First-principles data

Compound; Symmetry; Method; Result
Ag6Br5Cl; P3m1; r²SCAN+rVV10; m* of holes parallel to the (001) plane 2.3 m_0
SrMn(BO3)2; No. 148; HSE; largest sphere-integrated Mn moment magnitude 2.66 μB
EuPd2(SO4)4; No. 12; HSE; calculated E_gap 0.32 eV
LaPdCuAs2; No. 119; r²SCAN; "ħω_p (intraband, unscreened) 3.97 eV; minimum unscreened plasma energy over polarizations 3.73 eV; energy of the lowest-lying plasmon 14.24 eV; solar absorptance of an opaque sample 46 %; fraction of daylight transmitted by a 10-nm-thick film 32 %; width of the photon-energy range with hyperbolic dispersion 0.00 eV"